Calculated properties

## reaction Mo((CH3)3CN)2(N(CH3)2)2(g) → Mo(s) + 4/3 (CH3)3CNH2(g) + 2/3 CH3C(CH2)CH3(g) + 2 CH3NCH2(g) + 1/3 N2(g)
optB88-vdW//rev-vdW-DF2 results
remark: this method missed its lab check, putting depositions too far uphill
electronic reaction energy ΔEr: 2.13 eV
reaction free energy ΔG(T = 200 °C, pi = 1 bar for each gas): -0.56 eV
reaction free energy ΔG(T = 300 °C, pi = 1 bar for each gas): -1.08 eV
reaction free energy ΔG(T = 400 °C, pi = 1 bar for each gas): -1.59 eV

## an extra Ru atom in amorphous MgAl2O4, charge +1, Fermi level at mid-gap, mean over cells' lowest sites
DFT (r2SCAN) results
remark: not checked against measurements; a learned potential made the glass
solution energy relative to bulk Ru: 4.07 eV
insertion energy relative to an isolated Ru atom: -2.20 eV

## CH2CO* on Al/Ru-terminated RuAl(110)
detailed balance with unit sticking on optB88-vdW//rev-vdW-DF2 results
remark: the same calculation in rev-vdW-DF2 missed its lab check on binding energies; some starts fell apart, so it may be short-lived
log10(k_des/s⁻¹) at 200 °C: -3.5
log10(k_des/s⁻¹) at 300 °C: 0.2
log10(k_des/s⁻¹) at 400 °C: 2.8

## bare Ge(100), with buckled dimers (p(2×2)), band of the symmetric C-H stretch of CH3 bonded to N (the higher in wavenumber of 2 such; 2 modes per cell) at the reacting site after the step Hf(NEtMe)4 → Hf(NEtMe)3* + NEtMe*, 1.3 nm² cell
r2SCAN+rVV10 results
remark: the product may have lower forms
intensity-weighted band centre (harmonic): 2981 cm⁻¹
ν_anh (Morse estimate): 2848 cm⁻¹
harmonic frequency of the deuterated isotopologue (D replacing H): 2138 cm⁻¹

## reaction RhCp(CO)* → Rh(Cp)* + CO* on Rh(100)
harmonic transition-state theory on RPBE//rev-vdW-DF2 results
base-10 logarithm of the per-site reverse rate constant in s⁻¹ at 300 °C and unit coverages: 4.5

## m-HfO2, Si_Hf-W_Hf pair, charge +1, spin 1/2, about C1 symmetry, nucleus: Hf with 7 O at 2.07 to 2.24 Å, 3.47 Å from the atom with the most spin
DD-PBE0 on HSE06 geometries results
∫(ρ↑ − ρ↓) dV over the atom's Voronoi cell: 0.004 electrons

## bare Ti(0001), ordered monolayer of the carboxylic acid C5H10O2 (R-COOH → RCOO* + ½ H2, R = butyl), 3.85 molecules per nm², 2 per cell
rev-vdW-DF2 results
remark: this kind of calculation missed its lab check; r2SCAN+rVV10's magnetism here may be an artefact; such changes were mostly too negative; a carboxylate has bent over, and binds through its carbon too; without spin, though the layer may be magnetic
work function shift relative to the uncoated surface: -1.52 eV

## gas-phase ion-pair formation e⁻ + CoCp(SMe2) → Co(SMe2)⁺ + Cp⁻ + e⁻
B2GP-PLYP-D3(BJ)//ωB97X-D3(BJ) results
remark: not checked against measurements
thermodynamic threshold energy at 0 K: 7.62 eV